Relaxed structures from a DFT study of these cases:
- an As vacancy with added 2 H near the interface of Al2O3 on As-terminated GaAs(001)
- an As vacancy near the interface of Al2O3 on As-terminated GaAs(001)

They can include metastable forms and reference structures, such as a clean host or a free molecule. Learned potentials proposed many of the starting structures, and made any amorphous part.

A periodic cell (Al56As55Ga48H6O78, charge +1), relaxed in r2SCAN:
243
Lattice="11.3358 0 0 0 11.3358 0 -0.0883 -0.3394 31.3893" pbc="T T T"
As 9.628 3.455 0.044
As 3.642 3.507 0.267
As 1.119 6.51 0.27
As 7.553 7.298 0.31
As 0.877 0.393 0.385
H 0.054 5.455 0.515
As 10.333 10.011 0.551
As 4.865 10.14 0.742
As 6.574 0.574 0.924
Ga 8.582 5.266 1.393
Ga 11.167 2.502 1.617
Ga 2.708 5.251 1.691
Ga 5.388 2.661 1.754
Ga 0.042 8.053 1.808
Ga 5.907 8.161 1.874
Ga 2.765 11.003 1.884
Ga 8.585 10.92 2.081
As 7.084 3.952 3
As 4.247 6.716 3.042
As 9.85 6.658 3.116
As 1.323 3.827 3.152
As 1.452 9.463 3.244
As 4.135 1.146 3.283
As 9.948 1.142 3.293
As 7.155 9.514 3.452
Ga 5.659 5.302 4.487
Ga 8.42 2.549 4.569
Ga 11.279 5.271 4.552
Ga 2.88 8.046 4.606
Ga 0.015 10.947 4.623
Ga 2.721 2.52 4.677
Ga 8.562 8.016 4.71
Ga 5.615 11.014 4.656
As 7.065 1.091 6.02
As 4.242 3.921 5.991
As 9.865 3.898 6.024
As 7.044 6.648 6.036
As 1.409 6.655 5.991
As 4.228 9.531 6.029
As 9.955 9.518 6.047
As 1.388 1.024 6.073
Ga 11.277 2.448 7.427
Ga 5.634 2.49 7.42
Ga 2.823 5.286 7.438
Ga 0.038 8.095 7.428
Ga 5.665 8.121 7.423
Ga 8.495 10.961 7.408
Ga 8.461 5.268 7.47
Ga 2.82 10.941 7.466
As 4.252 1.047 8.848
As 1.39 3.849 8.836
As 4.246 6.714 8.846
As 9.911 6.707 8.834
As 7.084 9.54 8.835
As 9.894 1.024 8.861
As 7.053 3.847 8.886
As 1.416 9.503 8.876
Ga 11.298 5.263 10.234
Ga 2.806 2.436 10.257
Ga 8.475 2.421 10.287
Ga 5.65 5.3 10.261
Ga 2.854 8.11 10.283
Ga 8.509 8.126 10.251
Ga -0.027 10.915 10.258
Ga 5.685 10.973 10.253
As 1.405 6.658 11.643
As 1.402 0.984 11.656
As 7.12 0.978 11.741
As 4.227 3.886 11.664
As 9.86 3.887 11.678
As 7.1 6.698 11.675
As 9.882 9.529 11.715
As 4.272 9.564 11.671
Ga 11.254 2.386 12.986
Ga 5.688 2.48 13.02
Ga -0.01 8.065 13.026
Ga 5.747 8.186 13.041
Ga 2.76 5.24 13.099
Ga 2.854 10.956 13.106
Ga 8.475 5.308 13.16
Ga 8.508 10.893 13.257
As 1.355 3.692 14.433
As 4.253 6.808 14.402
As 1.399 9.461 14.438
As 4.304 1.11 14.452
As 10.004 6.674 14.538
As 9.964 1.06 14.559
As 7.069 3.819 14.587
As 7.09 9.388 14.692
Ga 5.209 4.981 15.612
Ga 2.809 2.385 15.942
Ga 11.217 4.996 15.866
Ga 2.827 8.137 15.908
Ga 0.141 10.938 15.902
Ga 5.697 11.046 15.891
Ga 8.504 2.384 16.084
Ga 8.789 8.088 16.114
As 1.921 6.023 16.971
As 9.603 10.108 17.141
H 8.361 6.847 17.192
As 3.737 10.139 17.162
As 1.905 0.546 17.393
As 3.718 4.307 17.376
As 7.032 0.974 17.531
As 9.911 3.764 17.495
H 5.927 2.052 17.687
H 1.514 6.26 18.408
Al 8.566 5.476 18.589
H 6.95 6.481 18.686
Al 10.065 9.863 19.43
Al 4.28 10.239 19.522
O 9.669 6.229 19.707
Al 6.411 7.3 19.985
O 10.926 8.358 20.002
O 5.104 8.673 20.018
O 5.328 0.283 20.102
O 8.104 4.454 20.14
O 8.445 10.169 20.143
O 2.231 7.504 20.237
O 2.613 10.316 20.191
Al 7.289 0.15 20.312
O 2.723 2.006 20.263
Al 1.489 0.598 20.422
O 5.448 3.256 20.421
Al 1.215 9.103 20.418
O 0.097 10.682 20.407
O 8.239 1.657 20.534
Al 4.439 1.785 20.585
O 0.249 1.991 20.578
O 0.313 4.676 20.593
O 5.088 6.235 20.567
Al 3.918 7.56 20.747
Al 7.228 3.126 20.807
O 2.804 4.694 20.789
Al 1.517 5.938 20.798
Al 1.499 3.296 20.931
Al 9.837 4.82 20.891
O 7.773 7.799 20.912
Al 9.628 7.492 20.995
Al 4.537 4.662 21.179
Al 9.972 1.707 21.269
O 9.652 3.32 22.027
Al 7.903 9.298 21.95
O 7.228 10.973 22.138
O 9.754 6.09 22.186
O 9.644 8.965 22.2
O 1.086 9.092 22.192
O 1.759 0.645 22.288
O 4.389 1.716 22.354
Al 10.975 10.192 22.412
O 10.157 0.46 22.486
O 1.319 6.391 22.518
O 3.754 7.754 22.474
O 6.991 2.939 22.587
O 1.455 3.47 22.875
O 4.806 4.515 22.883
O 4.16 10.281 22.92
Al 3.392 0.411 23.034
Al 2.062 7.931 23.056
O 6.675 8.583 23.213
Al 4.927 8.85 23.308
Al 8.554 3.1 23.407
Al 5.436 2.626 23.462
Al 1.33 1.828 23.581
Al 1.295 5.079 23.717
Al 7.514 0.268 23.779
Al 9.532 5.963 23.916
O 8.64 1.591 24.233
O 11.239 10.411 24.206
O 6.009 0.969 24.379
O 8.479 4.542 24.365
O 2.727 1.153 24.505
O 8.743 7.423 24.463
Al 10.051 0.457 24.562
O -0.042 1.858 24.629
Al 4.586 5.069 24.617
O 2.747 5.629 24.599
O 8.667 10.447 24.564
O 11.092 5.393 24.664
O 2.047 8.514 24.702
Al 6.72 7.689 24.85
O 4.949 3.333 24.973
O 6.272 5.953 25.028
O 4.909 8.26 24.966
Al 9.104 8.915 25.357
Al 0.774 9.565 25.425
Al 7.491 4.911 25.847
Al 3.47 9.031 25.845
O 4.248 10.622 25.936
Al 5.609 0.39 26.013
Al 2.856 0.577 26.2
O 7.559 8.547 26.277
O 10.72 8.783 26.295
Al -0.019 2.019 26.417
Al 2.725 6.053 26.396
O 1.92 10.371 26.428
O 10.303 0.54 26.506
O 4.141 5.057 26.498
Al 10.815 5.149 26.506
O 8.98 5.646 26.613
Al 4.726 3.403 26.748
O 1.711 1.905 26.825
O 6.992 0.077 26.936
O 4.456 1.533 26.854
O 10.6 3.494 26.981
O 6.553 3.851 26.974
O 1.133 5.631 26.976
O 3.161 7.699 26.988
Al 7.699 8.415 28.004
Al 11.109 8.694 28.121
Al 10.328 0.328 28.279
O 3.748 3.169 28.434
Al 8.826 5.678 28.397
O 7.406 6.748 28.49
Al 1.734 2.385 28.576
O 9.397 8.611 28.623
Al 6.941 0.153 28.655
O 11.206 1.786 28.715
Al 6.816 3.585 28.748
O 10.545 5.541 28.663
O 1.038 7.637 28.699
O 0.189 10.353 28.667
Al 4.441 1.411 28.767
Al 2.961 7.72 28.782
O 8.484 4.041 28.887
Al 1.042 5.755 28.921
O 5.14 -0.227 28.998
O 6.236 1.944 29
O 8.802 0.024 29.118
O 2.658 0.902 29.069
Al 10.535 3.55 29.068
O 2.91 5.91 29.089
O 1.056 3.912 29.154
O 7.101 9.548 29.238
O 4.842 7.799 29.3
O 5.659 4.868 29.405
O 2.947 9.443 29.382
Al 3.903 4.502 29.648
Al 1.75 10.755 29.555
Al 6.102 6.577 29.75
Al 4.766 9.557 29.743
Al 8.797 9.739 29.966
H 6.863 0.403 30.857

A periodic cell (Al56As55Ga48H6O78, charge +3), relaxed in r2SCAN:
243
Lattice="11.3358 0 0 0 11.3358 0 -0.0883 -0.3394 31.3893" pbc="T T T"
As 10.144 4.05 0.246
As 3.59 3.545 0.289
As 1.102 6.532 0.325
As 7.503 7.35 0.346
As 0.853 0.411 0.388
H 11.294 5.262 0.517
As 10.303 10.038 0.579
As 4.821 10.169 0.738
As 6.526 0.593 0.932
Ga 8.463 5.444 1.589
Ga 11.283 2.474 1.734
Ga 2.708 5.282 1.73
Ga 5.325 2.675 1.754
Ga 0 8.092 1.838
Ga 5.855 8.221 1.898
Ga 2.74 11.039 1.903
Ga 8.537 10.945 2.087
As 7.026 3.967 3.02
As 4.205 6.783 3.071
As 1.337 3.886 3.235
As 9.832 6.741 3.216
As 4.101 1.182 3.309
As 9.882 1.196 3.295
As 1.425 9.504 3.265
As 7.112 9.565 3.475
Ga 5.62 5.367 4.509
Ga 8.39 2.618 4.606
Ga 11.255 5.32 4.617
Ga 2.843 8.101 4.645
Ga 11.32 11.009 4.627
Ga 2.726 2.562 4.736
Ga 5.584 11.069 4.681
Ga 8.518 8.114 4.775
As 7.029 1.157 6.033
As 4.223 3.992 6.018
As 1.376 6.723 6.022
As 6.996 6.718 6.05
As 4.187 9.598 6.045
As 1.344 1.086 6.083
As 9.825 3.958 6.053
As 9.921 9.615 6.073
Ga 5.607 2.563 7.442
Ga -0.001 8.175 7.446
Ga 5.615 8.189 7.447
Ga 8.458 11.048 7.437
Ga 11.242 2.511 7.454
Ga 8.418 5.348 7.484
Ga 2.789 5.354 7.468
Ga 2.776 11.009 7.479
As 4.205 1.127 8.841
As 1.349 3.923 8.845
As 9.867 6.789 8.83
As 7.037 9.62 8.833
As 9.851 1.11 8.88
As 7.01 3.94 8.884
As 4.191 6.795 8.864
As 1.371 9.586 8.878
Ga 11.254 5.35 10.24
Ga 8.466 8.209 10.243
Ga 5.631 11.053 10.245
Ga 2.769 2.519 10.265
Ga 8.435 2.536 10.282
Ga 5.602 5.382 10.268
Ga 2.789 8.197 10.298
Ga 11.271 10.999 10.265
As 1.359 1.074 11.648
As 7.051 1.107 11.689
As 4.177 3.979 11.659
As 9.81 3.992 11.681
As 1.34 6.748 11.655
As 7.056 6.789 11.657
As 9.839 9.608 11.694
As 4.209 9.657 11.657
Ga 11.223 2.494 12.971
Ga 5.632 2.578 13.024
Ga 5.673 8.256 12.999
Ga 2.723 5.344 13.101
Ga 11.252 8.147 13.054
Ga 2.795 11.044 13.108
Ga 8.471 11.054 13.145
Ga 8.4 5.4 13.162
As 4.225 1.22 14.434
As 1.3 3.813 14.413
As 4.218 6.902 14.403
As 1.352 9.536 14.436
As 9.924 1.143 14.5
As 6.975 9.628 14.541
As 7.019 3.91 14.579
As 9.896 6.756 14.601
Ga 5.168 5.072 15.627
Ga 8.783 8.581 15.784
Ga 5.627 -0.13 15.896
Ga 2.74 2.495 15.934
Ga 11.19 5.084 15.912
Ga 2.809 8.242 15.918
Ga 0.12 11.057 15.873
Ga 8.471 2.449 16.035
As 1.886 6.126 16.967
As 3.719 10.228 17.168
As 9.558 10.318 17.172
As 1.869 0.63 17.379
As 9.991 3.677 17.445
As 3.664 4.389 17.37
As 6.98 1.118 17.504
H 5.879 2.206 17.612
H 6.42 8.039 18.117
H 1.471 6.367 18.396
H 7.211 5.979 18.539
Al 8.61 5.165 18.745
Al 10.033 9.83 19.441
Al 6.444 7.41 19.585
Al 4.258 10.246 19.554
O 9.766 6.059 19.7
O 10.904 8.313 19.918
O 5.347 0.287 20.108
O 8.399 10.119 20.111
O 2.259 7.472 20.233
O 5.055 8.784 20.169
O 2.561 10.315 20.161
O 2.747 1.955 20.266
O 8.264 4.248 20.264
Al 7.26 0.082 20.39
O 5.508 3.229 20.428
O 5.155 6.251 20.351
Al 1.2 9.046 20.389
O 0.058 10.634 20.423
Al 1.488 0.542 20.453
O 8.265 1.548 20.599
Al 4.462 1.784 20.594
O 0.278 1.935 20.618
O 0.4 4.602 20.62
Al 3.979 7.53 20.715
O 7.776 7.701 20.732
O 2.889 4.659 20.786
Al 1.592 5.885 20.794
Al 7.257 3.01 20.862
Al 1.57 3.24 20.941
Al 9.611 7.383 20.901
Al 9.947 4.711 20.969
Al 4.646 4.71 21.115
Al 10.008 1.622 21.314
Al 7.868 9.158 21.85
O 9.76 3.22 22.126
O 9.613 8.861 22.131
O 9.78 6.034 22.176
O 1.075 9.02 22.166
O 7.213 10.852 22.161
O 1.797 0.587 22.302
O 4.42 1.663 22.362
Al 10.938 10.075 22.4
O 10.157 0.359 22.522
O 1.349 6.34 22.507
O 3.785 7.642 22.458
O 7.035 2.857 22.63
O 4.887 4.534 22.837
O 1.52 3.415 22.884
Al 3.428 0.351 23.044
Al 2.095 7.885 23.02
O 4.133 10.186 22.995
O 6.704 8.449 23.156
Al 4.962 8.753 23.247
Al 8.603 3.019 23.447
Al 5.475 2.555 23.467
Al 1.376 1.776 23.574
Al 1.343 5.028 23.687
Al 7.531 0.177 23.785
Al 9.557 5.909 23.887
O 11.217 10.281 24.205
O 8.654 1.505 24.267
O 6.023 0.898 24.382
O 8.523 4.481 24.379
Al 10.067 0.368 24.533
O 2.766 1.11 24.516
O 8.779 7.354 24.476
O -0.011 1.77 24.607
Al 4.634 5.042 24.566
O 11.126 5.337 24.635
O 2.788 5.572 24.581
O 8.677 10.373 24.59
O 2.084 8.446 24.685
Al 6.762 7.633 24.823
O 4.959 8.211 24.939
O 4.984 3.31 24.951
O 6.305 5.904 25.032
Al 9.142 8.849 25.359
Al 0.803 9.479 25.412
Al 7.52 4.866 25.831
Al 3.525 8.964 25.799
Al 5.625 0.333 26.015
O 4.26 10.566 25.991
Al 2.865 0.509 26.196
O 7.594 8.473 26.285
O 10.752 8.71 26.315
Al 0.011 1.958 26.369
Al 10.845 5.109 26.435
Al 2.754 6.017 26.35
O 1.907 10.328 26.421
O 10.325 0.506 26.528
O 4.161 5.016 26.506
O 9.013 5.572 26.632
Al 4.752 3.37 26.722
O 1.718 1.838 26.849
O 7.011 0.034 26.939
O 4.483 1.502 26.852
O 10.663 3.454 26.965
O 6.589 3.816 26.981
O 1.151 5.61 26.954
O 3.187 7.655 26.977
Al 7.733 8.364 28.007
Al 11.135 8.671 28.121
Al 10.341 0.313 28.293
O 3.767 3.128 28.449
Al 8.856 5.607 28.403
O 7.459 6.697 28.539
Al 6.96 0.11 28.649
Al 1.772 2.353 28.58
O 9.426 8.589 28.644
Al 4.469 1.375 28.745
Al 6.849 3.539 28.737
O 10.571 5.487 28.691
O 1.055 7.599 28.713
O 0.201 10.331 28.696
O 11.185 1.777 28.793
Al 2.98 7.691 28.765
Al 10.586 3.537 28.927
O 8.548 3.945 28.936
Al 1.069 5.724 28.858
O 5.161 -0.259 29.003
O 6.263 1.908 29.019
O 8.813 0.017 29.149
O 2.683 0.876 29.102
O 1.088 3.89 29.129
O 2.915 5.89 29.132
O 7.125 9.508 29.241
O 4.864 7.768 29.303
O 5.694 4.824 29.426
O 2.958 9.409 29.392
Al 1.77 10.729 29.547
Al 3.924 4.475 29.639
Al 4.778 9.527 29.734
Al 6.116 6.542 29.753
Al 8.815 9.718 29.958
H 6.811 0.419 30.865

A periodic cell (Al56As55Ga48H6O78, net moment 1 μB), relaxed in r2SCAN:
243
Lattice="11.3358 0 0 0 11.3358 0 -0.0883 -0.3394 31.3893" pbc="T T T"
As 9.631 3.471 0.056
As 3.637 3.525 0.277
As 1.125 6.531 0.272
As 7.551 7.317 0.309
As 0.879 0.408 0.381
H 0.06 5.478 0.525
As 10.334 10.028 0.559
As 4.864 10.158 0.741
As 6.574 0.594 0.919
Ga 8.591 5.292 1.399
Ga 11.176 2.528 1.625
Ga 2.715 5.281 1.692
Ga 5.392 2.684 1.752
Ga 0.05 8.079 1.81
Ga 5.911 8.19 1.877
Ga 2.767 11.03 1.884
Ga 8.588 10.95 2.079
As 7.085 3.984 2.997
As 4.25 6.751 3.042
As 9.855 6.691 3.119
As 1.328 3.863 3.154
As 1.455 9.495 3.247
As 4.137 1.176 3.281
As 9.95 1.173 3.292
As 7.158 9.55 3.45
Ga 5.663 5.341 4.487
Ga 8.425 2.589 4.568
Ga 11.285 5.31 4.555
Ga 2.886 8.086 4.61
Ga 0.019 10.985 4.625
Ga 2.728 2.558 4.677
Ga 8.567 8.058 4.711
Ga 5.62 11.052 4.657
As 7.066 1.137 6.016
As 9.866 3.943 6.021
As 4.242 3.967 5.987
As 1.412 6.7 5.991
As 7.044 6.697 6.031
As 4.23 9.576 6.028
As 9.955 9.564 6.047
As 1.388 1.07 6.068
Ga 5.638 2.544 7.418
Ga 11.282 2.499 7.43
Ga 2.827 5.337 7.443
Ga 0.041 8.146 7.428
Ga 5.667 8.172 7.427
Ga 8.498 11.014 7.411
Ga 8.466 5.324 7.464
Ga 2.822 10.993 7.464
As 4.25 1.106 8.838
As 1.391 3.905 8.835
As 4.243 6.772 8.847
As 9.913 6.761 8.828
As 7.085 9.596 8.832
As 9.893 1.085 8.859
As 7.052 3.915 8.872
As 1.415 9.562 8.866
Ga 11.303 5.327 10.24
Ga 5.684 11.038 10.246
Ga 2.813 2.498 10.26
Ga 8.476 2.503 10.277
Ga 5.656 5.366 10.265
Ga 2.845 8.174 10.285
Ga 8.513 8.183 10.25
Ga -0.023 10.975 10.257
As 1.403 1.052 11.649
As 1.399 6.73 11.648
As 7.11 1.071 11.707
As 4.231 3.955 11.66
As 9.855 3.964 11.676
As 7.103 6.765 11.675
As 4.262 9.633 11.656
As 9.889 9.588 11.7
Ga 11.259 2.466 12.979
Ga 5.689 2.555 13.032
Ga 5.743 8.266 13.028
Ga 2.772 5.321 13.099
Ga -0.028 8.118 13.053
Ga 2.85 11.022 13.109
Ga 8.487 5.394 13.185
Ga 8.508 10.994 13.194
As 1.347 3.79 14.417
As 4.271 6.88 14.402
As 1.405 9.52 14.433
As 9.972 1.113 14.517
As 4.285 1.193 14.451
As 7.081 3.886 14.593
As 9.953 6.794 14.589
As 7.078 9.554 14.602
Ga 5.235 5.064 15.633
Ga 2.786 2.473 15.941
Ga 11.203 5.092 15.861
Ga 2.848 8.212 15.914
Ga 0.145 11.008 15.895
Ga 5.684 11.132 15.888
Ga 8.531 2.418 16.069
Ga 8.622 8.261 16.095
As 1.92 6.099 16.957
H 7.848 7.28 17.041
As 9.627 10.193 17.136
As 3.747 10.201 17.169
As 1.892 0.626 17.38
As 3.714 4.378 17.369
As 7.036 1.044 17.524
As 10.012 3.721 17.459
H 5.936 2.132 17.666
H 1.517 6.346 18.392
H 7.097 6.051 18.611
Al 8.566 5.223 18.705
Al 10.032 9.83 19.415
Al 4.244 10.242 19.544
O 9.705 6.096 19.713
Al 6.415 7.358 19.662
O 10.893 8.315 19.966
O 5.318 0.29 20.103
O 8.406 10.119 20.125
O 8.223 4.271 20.24
O 5.042 8.769 20.16
O 2.552 10.317 20.174
Al 7.258 0.094 20.33
O 2.72 1.971 20.28
O 2.232 7.475 20.257
Al 1.469 0.553 20.443
O 5.474 3.233 20.442
Al 1.183 9.057 20.408
O 0.049 10.64 20.433
O 5.118 6.241 20.465
O 8.246 1.568 20.593
Al 4.436 1.781 20.595
O 0.251 1.947 20.617
O 0.357 4.62 20.628
Al 3.949 7.536 20.741
O 2.843 4.659 20.81
Al 1.553 5.896 20.814
O 7.748 7.713 20.794
Al 7.232 3.027 20.857
Al 9.587 7.405 20.935
Al 1.529 3.251 20.954
Al 9.897 4.735 20.956
Al 4.595 4.691 21.154
Al 9.98 1.64 21.311
Al 7.854 9.196 21.862
O 9.72 3.239 22.116
O 7.196 10.885 22.14
O 9.757 6.04 22.195
O 9.594 8.883 22.165
O 1.058 9.037 22.186
O 1.766 0.605 22.306
O 4.395 1.672 22.365
Al 10.921 10.101 22.403
O 10.138 0.384 22.523
O 1.321 6.347 22.531
O 3.752 7.669 22.482
O 7.007 2.875 22.628
O 1.48 3.427 22.9
O 4.844 4.505 22.87
Al 3.397 0.367 23.046
Al 2.064 7.895 23.041
O 4.113 10.208 22.994
O 6.679 8.492 23.177
Al 4.936 8.777 23.267
Al 8.574 3.036 23.447
Al 5.441 2.579 23.47
Al 1.341 1.785 23.592
Al 1.309 5.038 23.722
Al 7.509 0.196 23.771
Al 9.539 5.915 23.915
O 11.202 10.31 24.209
O 8.629 1.522 24.263
O 6.004 0.909 24.383
O 8.494 4.491 24.387
O 2.739 1.118 24.519
O 8.751 7.369 24.474
Al 10.044 0.389 24.554
O -0.039 1.787 24.63
Al 4.602 5.04 24.602
O 2.759 5.58 24.608
O 8.654 10.392 24.581
O 11.101 5.347 24.669
O 2.053 8.463 24.699
Al 6.737 7.645 24.829
O 4.93 8.22 24.95
O 4.945 3.301 24.968
O 6.285 5.912 25.035
Al 9.116 8.866 25.353
Al 0.777 9.504 25.422
Al 3.494 8.978 25.814
Al 7.501 4.878 25.853
Al 5.608 0.342 26.019
O 4.244 10.574 25.982
Al 2.851 0.531 26.207
O 7.567 8.501 26.275
O 10.725 8.728 26.31
Al -0.021 1.971 26.41
Al 2.735 6.015 26.394
O 1.896 10.345 26.421
O 10.302 0.499 26.524
O 4.156 5.027 26.506
Al 10.824 5.107 26.498
O 8.993 5.608 26.624
Al 4.731 3.371 26.741
O 1.706 1.865 26.836
O 6.991 0.041 26.945
O 4.461 1.5 26.854
O 10.614 3.454 26.986
O 6.559 3.816 26.975
O 1.139 5.597 26.979
O 3.171 7.665 26.981
Al 7.706 8.387 28
Al 11.112 8.667 28.125
Al 10.328 0.299 28.294
O 3.763 3.141 28.436
Al 8.836 5.647 28.402
O 7.418 6.721 28.498
Al 1.725 2.349 28.581
O 9.401 8.584 28.635
Al 6.944 0.124 28.661
O 11.203 1.757 28.745
Al 6.818 3.558 28.747
O 10.552 5.506 28.682
O 1.044 7.609 28.696
O 0.191 10.324 28.683
Al 4.447 1.386 28.759
Al 2.964 7.697 28.773
O 8.487 4.011 28.891
Al 1.049 5.728 28.915
O 5.143 -0.249 29.006
O 6.241 1.918 29.005
O 8.801 -0.007 29.133
O 2.664 0.878 29.077
Al 10.543 3.525 29.077
O 2.914 5.886 29.085
O 1.066 3.884 29.161
O 7.098 9.517 29.237
O 4.844 7.775 29.304
O 5.668 4.847 29.411
O 2.949 9.417 29.386
Al 3.909 4.48 29.64
Al 1.754 10.731 29.56
Al 4.768 9.534 29.743
Al 6.108 6.557 29.75
Al 8.792 9.704 29.977
H 6.862 0.419 30.852

A periodic cell (Al56As55Ga48H6O78, net moment 1 μB), relaxed in r2SCAN:
243
Lattice="11.3358 0 0 0 11.3358 0 -0.0883 -0.3394 31.3893" pbc="T T T"
As 9.635 3.455 0.038
As 3.65 3.52 0.25
As 1.142 6.529 0.263
As 7.549 7.295 0.303
As 0.892 0.399 0.367
H 0.073 5.473 0.493
As 10.343 10.018 0.553
As 4.865 10.144 0.735
As 6.576 0.579 0.914
Ga 8.589 5.271 1.386
Ga 11.177 2.509 1.61
Ga 5.392 2.671 1.741
Ga 2.719 5.263 1.681
Ga 0.052 8.066 1.803
Ga 5.91 8.17 1.87
Ga 2.767 11.016 1.878
Ga 8.59 10.934 2.073
As 7.083 3.967 2.991
As 4.247 6.734 3.037
As 1.327 3.845 3.141
As 9.853 6.673 3.107
As 1.454 9.481 3.242
As 4.135 1.163 3.273
As 9.948 1.159 3.285
As 7.155 9.533 3.442
Ga 5.66 5.323 4.482
Ga 11.282 5.291 4.546
Ga 8.421 2.57 4.564
Ga 2.881 8.067 4.606
Ga 0.013 10.968 4.621
Ga 2.722 2.54 4.67
Ga 8.563 8.038 4.702
Ga 5.615 11.035 4.651
As 7.059 1.119 6.014
As 4.235 3.949 5.982
As 9.861 3.926 6.016
As 1.404 6.681 5.987
As 7.039 6.679 6.026
As 9.948 9.544 6.042
As 4.224 9.559 6.024
As 1.382 1.053 6.064
Ga 5.627 2.524 7.416
Ga 11.272 2.477 7.428
Ga 2.818 5.315 7.439
Ga 0.029 8.124 7.427
Ga 5.659 8.152 7.424
Ga 8.488 10.991 7.409
Ga 8.458 5.304 7.462
Ga 2.811 10.972 7.462
As 4.237 1.086 8.838
As 1.38 3.885 8.834
As 9.901 6.741 8.83
As 4.233 6.751 8.844
As 7.074 9.575 8.832
As 9.881 1.062 8.858
As 7.04 3.896 8.871
As 1.402 9.541 8.866
Ga 11.29 5.304 10.242
Ga 5.668 11.015 10.247
Ga 2.797 2.476 10.261
Ga 8.46 2.477 10.274
Ga 5.642 5.346 10.267
Ga 2.83 8.149 10.284
Ga 8.498 8.161 10.255
Ga 11.295 10.949 10.262
As 1.385 1.027 11.652
As 7.094 1.046 11.709
As 4.212 3.935 11.662
As 9.84 3.936 11.674
As 1.383 6.707 11.652
As 7.086 6.745 11.682
As 4.244 9.609 11.656
As 9.87 9.564 11.713
Ga 11.237 2.437 12.984
Ga 5.669 2.528 13.027
Ga 5.724 8.248 13.036
Ga 2.751 5.296 13.105
Ga 11.278 8.083 13.067
Ga 2.829 10.993 13.111
Ga 8.472 5.364 13.182
Ga 8.483 10.963 13.213
As 4.264 1.167 14.448
As 1.324 3.762 14.422
As 4.247 6.862 14.408
As 1.382 9.492 14.444
As 9.949 1.087 14.532
As 7.059 3.86 14.587
As 9.917 6.754 14.611
As 7.05 9.518 14.631
Ga 5.212 5.038 15.623
Ga 2.771 2.445 15.935
Ga 11.183 5.063 15.87
Ga 2.827 8.191 15.931
Ga 0.121 10.971 15.908
Ga 5.66 11.114 15.893
Ga 8.503 2.402 16.073
Ga 8.545 8.181 16.193
As 1.906 6.067 16.968
As 9.568 10.196 17.138
As 3.726 10.195 17.191
As 1.882 0.599 17.389
As 3.7 4.342 17.363
As 7.009 1.036 17.531
As 9.972 3.711 17.472
H 5.913 2.128 17.676
H 6.331 8.095 18.115
H 1.507 6.298 18.408
H 7.153 6.029 18.59
Al 8.579 5.235 18.735
Al 10.024 9.872 19.414
Al 6.423 7.439 19.565
Al 4.243 10.309 19.569
O 9.743 6.101 19.711
O 10.889 8.354 19.945
O 5.312 0.364 20.116
O 8.397 10.174 20.122
O 2.225 7.524 20.229
O 5.049 8.871 20.223
O 2.551 10.367 20.199
Al 7.245 0.148 20.323
O 2.722 2.007 20.307
O 8.217 4.313 20.28
O 5.094 6.327 20.287
Al 1.461 0.592 20.447
Al 1.178 9.095 20.402
O 0.043 10.677 20.429
O 5.47 3.303 20.487
O 8.227 1.619 20.612
Al 4.436 1.852 20.63
O 0.248 1.985 20.627
O 0.365 4.651 20.655
Al 3.948 7.608 20.695
O 7.762 7.75 20.707
O 2.849 4.703 20.781
Al 1.563 5.938 20.805
Al 7.218 3.079 20.908
Al 9.593 7.428 20.908
Al 1.54 3.293 20.965
Al 9.907 4.757 20.974
Al 4.608 4.817 21.125
Al 9.975 1.667 21.316
Al 7.857 9.222 21.799
O 9.713 3.259 22.135
O 9.589 8.906 22.137
O 7.194 10.908 22.138
O 9.755 6.073 22.189
O 1.052 9.066 22.18
O 1.747 0.632 22.314
O 4.405 1.673 22.399
O 3.747 7.731 22.435
Al 10.912 10.124 22.402
O 10.119 0.403 22.523
O 1.334 6.39 22.526
O 6.984 2.874 22.684
O 4.852 4.913 22.811
O 1.502 3.457 22.907
Al 3.366 0.359 23.034
Al 2.078 7.939 23.036
O 4.153 10.237 23.041
O 6.719 8.496 23.126
Al 4.977 8.785 23.202
Al 8.58 3.038 23.473
Al 1.354 1.821 23.608
Al 5.529 2.335 23.575
Al 1.333 5.077 23.715
Al 7.563 0.149 23.776
Al 9.557 5.924 23.905
O 11.215 10.333 24.2
O 8.626 1.518 24.281
O 6.04 0.807 24.434
O 8.524 4.499 24.399
O 2.752 1.122 24.518
Al 4.642 5.1 24.541
O 8.773 7.379 24.462
Al 10.066 0.406 24.577
O -0.032 1.811 24.641
O 2.753 5.628 24.619
O 8.694 10.382 24.595
O 11.117 5.367 24.658
O 2.101 8.549 24.693
Al 6.801 7.641 24.783
O 4.959 3.327 24.863
O 4.991 8.207 24.889
O 6.333 5.933 25.059
Al 9.15 8.859 25.363
Al 0.8 9.561 25.43
Al 3.587 8.897 25.759
Al 7.531 4.893 25.86
O 4.193 10.527 26.034
Al 5.595 0.248 26.068
Al 2.824 0.551 26.216
O 7.59 8.502 26.261
O 10.755 8.732 26.299
Al -0.01 1.99 26.431
Al 2.749 5.982 26.402
O 10.294 0.523 26.524
O 4.183 5.01 26.464
Al 10.835 5.116 26.479
O 1.768 10.488 26.478
O 9.022 5.634 26.63
Al 4.756 3.359 26.667
O 4.484 1.49 26.816
O 1.732 1.949 26.811
O 6.575 3.789 26.933
O 6.994 -0.03 26.968
O 10.609 3.474 26.99
O 1.142 5.594 26.984
O 3.197 7.649 26.955
Al 7.712 8.398 27.988
Al 11.126 8.672 28.114
Al 10.336 0.307 28.29
O 3.779 3.137 28.404
Al 8.853 5.665 28.411
O 7.426 6.731 28.489
Al 1.759 2.377 28.563
O 9.412 8.583 28.618
Al 6.958 0.115 28.681
Al 4.461 1.393 28.739
O 11.229 1.765 28.71
Al 6.824 3.559 28.714
O 10.561 5.512 28.719
O 1.062 7.615 28.679
Al 2.976 7.701 28.749
O 0.174 10.322 28.705
O 8.485 4.026 28.876
Al 1.057 5.735 28.916
O 5.149 -0.244 29.007
O 2.674 0.883 29.038
O 6.256 1.916 28.982
O 2.93 5.885 29.05
O 8.814 0.001 29.136
Al 10.559 3.538 29.068
O 1.083 3.893 29.164
O 7.117 9.517 29.245
O 4.85 7.781 29.287
O 5.677 4.849 29.375
O 2.954 9.422 29.363
Al 1.759 10.739 29.525
Al 3.924 4.478 29.608
Al 6.114 6.558 29.734
Al 4.764 9.537 29.737
Al 8.816 9.704 29.965
H 6.866 0.411 30.847
